## amorphous SiO<sub>2</sub> with 4.1 OH groups/nm², O atom (in C8H20HfO4; bonded to C and Hf, and to Si of the surface) of reacted Hf(OEt)4 (split into C6H15HfO3 (on O) and C2H5O (on Si)), areal coverage of 0.34 per square nanometer
HSE06 ΔSCF on r2SCAN+rVV10 geometries results
remark: not checked against measurements; one small patch, and a learned potential made the glass; the surface is metastable, as it has a lower form; other products may be lower
core-level O 1s binding-energy shift (relative to O bonded to C and Hf in gaseous Hf(OEt)4): 1.79 eV

## low-density amorphous InGaZnO<sub>4</sub> (5.53 g/cm³), O atom (of a hydroxyl; neighbours In at 2.06 Å (which has 5 O), In at 2.10 Å (6 O); H at 0.988 Å; 0.99 Å from the defect) at interstitial H (charge +1; as a hydroxyl; nearest metals In at 2.6 Å, In at 2.6 Å, Ga at 2.8 Å, Zn at 3.1 Å and In at 3.1 Å)
LAK ΔSCF on r2SCAN geometries results
remark: a learned potential made the glass; includes a lasting rearrangement of the glass; without the cell's charged background, about 0.2 eV higher per unit of positive charge
O 1s binding energy relative to the average for oxygen in the defect-free film: 1.28 eV

## (2×1)-reconstructed Si(100) surface with each dimer atom capped by one H, O atom (in C2H5O; bonded to C, and to Si of the surface) of reacted MeCHO (turned into C2H5O (with H from the slab, on Si)), areal coverage of 0.85 per square nanometer
PBEsol ΔSCF on r2SCAN+rVV10 geometries results
remark: not checked against measurements; other products may be lower
core-level O 1s binding-energy shift (relative to O bonded to C in gaseous MeCHO): -2.27 eV

## Al2O3 on Al0.25Ga0.75N(0001), O atom (bonded to 3 Al at 1.71 to 1.87 Å; 2.9 Å from the defect's centre; 5.1 Å into the amorphous Al2O3 from the interface at the Ga face (0001) of Al0.25Ga0.75N) at an O vacancy (charge +2; 4.8 Å into the amorphous Al2O3 from the interface at the Ga face (0001) of Al0.25Ga0.75N) in a stack
HSE06 ΔSCF results
remark: atoms' shifts narrowly missed their lab check; one small model of the interface; the glass has partly ordered; includes a wider rearrangement of the stack
O 1s chemical shift from the average binding energy in the bulk-like region of the amorphous Al<sub>2</sub>O<sub>3</sub> in the absence of the defect: 0.14 eV

## monoclinic HfO2 [P21/c], Be on Hf's site, charge -2, atom: O with 3 Hf at 2.07 to 2.13 Å, 2.3 Å from the defect
PBEsol ΔSCF on r2SCAN geometries results
remark: such values missed their lab check
O 1s core-level shift relative to the same site in the perfect crystal: -1.11 eV
O 1s XPS chemical shift vs. the mean of all oxygen sites in the defect-free crystal: -0.87 eV

## amorphous In-Ga-Zn oxide (In:Ga:Zn = 4:2:3), O atom (of a hydroxyl; neighbours In at 2.14 Å (which has 6 O), In at 2.18 Å (6 O), In at 2.22 Å (6 O); H at 1.020 Å; 1.02 Å from the defect) at interstitial H (charge -1; as a hydroxyl; nearest metals Zn at 2.4 Å, Zn at 2.6 Å, Ga at 2.7 Å, In at 2.8 Å and In at 2.8 Å)
HSE06 ΔSCF on r2SCAN geometries results
remark: a learned potential made the glass; metals trap two of the electrons, and in HSE06 such forms are almost never as stable as charge +1; without the cell's charged background, about 0.2 eV higher per unit of positive charge
O 1s binding energy relative to the average for oxygen in the defect-free film: 0.92 eV

## cubic diamond (C), B–O defect pair (B<sub>C</sub>–O<sub>C</sub>), charge +1, atom: O with 3 C at 1.63 Å and 1 B at 1.69 Å, part of the defect
HSE06 ΔSCF on r2SCAN geometries results
remark: such values missed their lab check
O 1s XPS chemical shift vs. interstitial O (q = 0): 3.98 eV

## non-crystalline In-Ga oxide of metal composition In:Ga = 1:1, O atom (neighbours Ga at 1.83 Å (which has 4 O), In at 2.14 Å (4 O), In at 2.17 Å (6 O); 2.18 Å from the defect) at an O vacancy (charge +2; the missing O was bonded to 1 In and 2 Ga; nearest metals Ga at 2.3 Å, Ga at 2.3 Å, Ga at 2.6 Å, Ga at 2.8 Å and In at 3.1 Å)
r2SCAN ΔSCF results
remark: not checked against measurements; a learned potential made the glass; without the cell's charged background, about 0.2 eV higher per unit of positive charge
O 1s binding energy relative to the average for oxygen in the defect-free film: 0.48 eV